DFT results

At the WC level, beta-Co (↑↑↓↓) shows a computed electronic band gap of 0.00 eV. In the lab, Co (A1, Fm-3m) shows a band gap of 0 eV (metallic, no gap). At the PET-MAD-S 1.6 (machine-learned potential) level, Cs4Ag2PAs [Amm2] (-0.8% biaxial strain in the (100) plane) shows an E_strained − E_unstrained of 0.462 meV per atom and an average in-plane stress (tensile positive) of -0.259 GPa.